First-principles data

With r2SCAN, we obtain for an O atom (bonded to 1 In, 1 Ga and 1 Zn; 3.49 Å from the defect) at an O vacancy holding one H (charge -1; as H on metal; the missing O was bonded to 1 Ga and 2 Zn; nearest metals Ga at 1.8 Å, Zn at 2.0 Å, Zn at 2.7 Å, Ga at 3.0 Å and Ga at 3.3 Å) in InGaZnO4 quenched into the amorphous state at 3 K ps⁻¹ (remark: such values missed their lab check; a learned potential made the glass; metals trap two of the electrons, and in HSE06 such forms are almost never as stable as charge +1; includes a lasting rearrangement of the glass) a quadrupole coupling C_Q of ¹⁷O of 4.34 MHz and a field-gradient asymmetry η of 0.75.